Computed values

Formula & Case & Functional & Remark & Energy change of reaction from isolated reactants to adsorbed products [eV] \\
\hline
aminated monoclinic HfO2(001), with 3.8 bridging NH2 and 3.8 bridging OH per nm² & reaction [C6H6N]* + HfCl4 → Cl* + [C6H6N]HfCl3 at a full inhibitor layer of aniline (bound by aniline + NH2* → C6H6N* + NH3; 3.8 per nm²), 1.06 nm² cell & ωB97M-V//r2SCAN+rVV10 & not checked against measurements; in the adsorbed product the ligand only bridges to the surface; the slab has a lower form & -0.86 \\